{"formula": "amorphous In-Zn oxide (In:Zn = 2:1)", "case": "O atom (bonded to 2 In and 1 Zn; to 2 In and 2 Zn without the defect; 2.54 Å from the defect) at an O vacancy holding one H (charge +1; as H on metal; the missing O was bonded to 3 In and 1 Zn; nearest metals Zn at 2.0 Å, In at 2.1 Å, In at 2.2 Å, In at 2.8 Å and In at 3.5 Å)", "xc": "LAK on r2SCAN geometries", "remark": "such values missed their lab check; a learned potential made the glass", "¹⁷O quadrupole coupling C_Q (eQV_zz/h) [MHz]": 4.55}
{"formula": "amorphous InGaZnO4 (cooled at 3 K/ps)", "case": "O atom (bonded to 2 In, 1 Ga and 1 Zn at 1.90 to 2.15 Å), defect-free, quenched sample 6", "xc": "r2SCAN with semicore states", "remark": "such values missed their lab check; a learned potential made the glass", "¹⁷O quadrupole coupling C_Q (eQV_zz/h) [MHz]": -2.05}
{"formula": "amorphous gallium-zinc oxide (2:1 Ga:Zn)", "case": "O atom (bonded to 3 Ga; 2.62 Å from the defect) at an O vacancy holding one H (charge -1; as H on metal; the missing O was bonded to 3 Ga; nearest metals Ga at 1.2 Å, Ga at 1.8 Å, Ga at 2.8 Å, Ga at 2.9 Å and Zn at 3.5 Å)", "xc": "LAK on r2SCAN geometries", "remark": "such values missed their lab check; a learned potential made the glass; metals trap two of the electrons", "¹⁷O quadrupole coupling C_Q (eQV_zz/h) [MHz]": 4.85}
{"formula": "amorphous In-Ga-Zn oxide (In:Ga:Zn = 2:1:3)", "case": "O atom (neighbours Zn at 2.00 Å (which has 4 O), In at 2.07 Å (4 O), Zn at 2.13 Å (4 O), In at 2.20 Å (4 O); 3.01 Å from the defect) at an O vacancy holding two H (charge 0; as two H on metals; the missing O was bonded to 4 In; nearest metals In at 2.2 Å, In at 2.3 Å, In at 2.4 Å, In at 2.8 Å and Zn at 3.0 Å)", "xc": "DFT-r2SCAN", "remark": "such values missed their lab check; a learned potential made the glass", "¹⁷O quadrupole coupling C_Q (eQV_zz/h) [MHz]": -3.40, "asymmetry ηQ of the quadrupole coupling tensor": 0.39}
{"formula": "glassy In2O3", "case": "O atom (bonded to 4 In; 2.81 Å from the defect) at interstitial H (charge -1; as a hydroxyl; nearest metals In at 2.5 Å, In at 2.6 Å, In at 2.8 Å, In at 2.8 Å and In at 3.0 Å)", "xc": "LAK on r2SCAN geometries", "remark": "such values missed their lab check; a learned potential made the glass; it may ionize in a larger cell; metals trap two of the electrons, and in HSE06 such forms are almost never as stable as charge +1; includes a lasting rearrangement of the glass", "¹⁷O quadrupole coupling C_Q (eQV_zz/h) [MHz]": 1.47}
{"formula": "amorphous indium-zinc oxide (5:1 In:Zn)", "case": "O atom (bonded to 4 In; 2.99 Å from the defect) at an O vacancy holding two H (charge 0; as two H on metals; the missing O was bonded to 3 In; nearest metals In at 2.0 Å, In at 2.3 Å, In at 2.5 Å, Zn at 2.9 Å and In at 3.4 Å)", "xc": "LAK on r2SCAN geometries", "remark": "such values missed their lab check; a learned potential made the glass", "¹⁷O quadrupole coupling C_Q (eQV_zz/h) [MHz]": 1.70}
{"formula": "amorphous In-Ga oxide (In:Ga = 1:2)", "case": "O atom (bonded to 1 In and 2 Ga; 2.82 Å from the defect) at an O vacancy holding one H (charge +1; as H on metal; the missing O was bonded to 2 In and 1 Ga; nearest metals Ga at 1.7 Å, In at 2.1 Å, In at 2.3 Å, Ga at 3.4 Å and Ga at 3.5 Å)", "xc": "LAK on r2SCAN geometries", "remark": "such values missed their lab check; a learned potential made the glass", "¹⁷O quadrupole coupling C_Q (eQV_zz/h) [MHz]": 4.92}
{"formula": "amorphous oxide with a metal composition of In:Ga:Zn = 1:2:1", "case": "O atom (bonded to 1 In, 2 Ga and 1 Zn; 3.47 Å from the defect) at interstitial H (charge +1; as a hydroxyl; nearest metals Ga at 2.4 Å, Zn at 2.6 Å, Ga at 2.7 Å, Ga at 3.3 Å and In at 3.4 Å)", "xc": "HSE06 on r2SCAN geometries", "remark": "such values missed their lab check; a learned potential made the glass", "¹⁷O quadrupole coupling C_Q (eQV_zz/h) [MHz]": 2.80}
{"formula": "amorphous oxide with a metal composition of In:Ga:Zn = 10:1:1", "case": "O atom (bonded to 4 In; 2.81 Å from the defect) at an O vacancy (charge +2; the missing O was bonded to 2 In and 1 Ga; nearest metals Ga at 2.1 Å, In at 2.4 Å, In at 2.4 Å, Zn at 2.9 Å and In at 3.5 Å)", "xc": "HSE06 on r2SCAN geometries", "remark": "such values missed their lab check; a learned potential made the glass", "¹⁷O quadrupole coupling C_Q (eQV_zz/h) [MHz]": -1.32}
{"formula": "amorphous In-Zn oxide (In:Zn = 1:3)", "case": "O atom (bonded to 4 Zn at 1.99 to 2.17 Å), defect-free, quenched sample 5", "xc": "r2SCAN with semicore states", "remark": "such values missed their lab check; a learned potential made the glass", "¹⁷O quadrupole coupling C_Q (eQV_zz/h) [MHz]": -2.75}
{"formula": "amorphous indium-gallium oxide (1:5 In:Ga)", "case": "O atom (bonded to 1 In and 2 Ga at 1.79 to 2.10 Å), melt-quench model no. 6, without defects", "xc": "r2SCAN with semicore states", "remark": "such values missed their lab check; a learned potential made the glass", "¹⁷O quadrupole coupling C_Q (eQV_zz/h) [MHz]": 4.77}
{"formula": "amorphous In-Ga-Zn oxide (In:Ga:Zn = 3:1:1)", "case": "O atom (bonded to 2 Ga and 1 Zn; 3.56 Å from the defect) at interstitial H (charge -1; as H on metal; nearest metals In at 1.8 Å, In at 1.9 Å, In at 3.1 Å, In at 3.3 Å and Ga at 3.4 Å)", "xc": "LAK on r2SCAN geometries", "remark": "such values missed their lab check; a learned potential made the glass; usually not the lowest form at this charge", "¹⁷O quadrupole coupling C_Q (eQV_zz/h) [MHz]": 5.77}
{"formula": "amorphous oxide with a metal composition of In:Ga:Zn = 1:1:4", "case": "O atom (bonded to 1 Ga and 2 Zn; to 1 Ga and 3 Zn without the defect; 2.90 Å from the defect) at an O vacancy with one H 3.6 Å away (charge -1; as H on metal; the missing O was bonded to 2 In and 2 Zn; the metals nearest to the vacant site are In at 1.8 Å, In at 2.1 Å, Zn at 2.3 Å, Zn at 2.4 Å and In at 3.5 Å)", "xc": "DFT-r2SCAN", "remark": "such values missed their lab check; a learned potential made the glass; it may ionize in a larger cell; metals trap two of the electrons, and in HSE06 such forms are almost never as stable as charge +1; the sign means little, as η is near 1", "¹⁷O quadrupole coupling C_Q (eQV_zz/h) [MHz]": 4.17, "asymmetry ηQ of the quadrupole coupling tensor": 0.90}
{"formula": "amorphous indium-gallium oxide (3:1 In:Ga)", "case": "O atom (bonded to 2 In and 2 Ga; 2.92 Å from the defect) at an O vacancy (charge 0; the missing O was bonded to 3 In; nearest metals In at 1.6 Å, In at 2.2 Å, In at 2.6 Å, In at 2.8 Å and Ga at 3.0 Å)", "xc": "DFT-r2SCAN", "remark": "such values missed their lab check; a learned potential made the glass", "¹⁷O quadrupole coupling C_Q (eQV_zz/h) [MHz]": 3.29, "asymmetry ηQ of the quadrupole coupling tensor": 0.35}
{"formula": "amorphous In-Ga-Zn oxide (In:Ga:Zn = 2:3:1)", "case": "O atom (bonded to 1 In and 2 Ga; 3.73 Å from the defect) at an O vacancy (charge 0; the missing O was bonded to 1 In, 1 Ga and 1 Zn; nearest metals In at 1.8 Å, Ga at 2.0 Å, Zn at 2.2 Å, In at 3.3 Å and In at 3.5 Å)", "xc": "HSE06 on r2SCAN geometries", "remark": "such values missed their lab check; a learned potential made the glass; includes a lasting rearrangement of the glass", "¹⁷O quadrupole coupling C_Q (eQV_zz/h) [MHz]": 4.75}
{"formula": "amorphous In-Ga-Zn oxide (In:Ga:Zn = 1:4:1)", "case": "O atom (bonded to 3 Ga; 3.29 Å from the defect) at an O vacancy holding two H (charge +2; as one H on metal and a hydroxyl; the missing O was bonded to 2 Ga and 1 Zn; nearest metals Ga at 1.9 Å, Ga at 2.2 Å, Zn at 2.6 Å, Ga at 3.0 Å and Ga at 3.6 Å)", "xc": "HSE06 on r2SCAN geometries", "remark": "such values missed their lab check; a learned potential made the glass", "¹⁷O quadrupole coupling C_Q (eQV_zz/h) [MHz]": 6.31}